Computed values

H-terminated Si(100)-(2×1) (one H per dimer atom), recoil ejection of H from the surface, H recoil perpendicular to and away from the surface, outermost site, 1 H–Si surface bond, cell area 1.18 nm², 0 K | r²SCAN+rVV10 on r²SCAN geometries (remark: the same calculation in r2SCAN missed its lab check on differences between elements' cohesive energies) | ΔE for removal of neutral H to infinity (all atoms frozen): 3.52 eV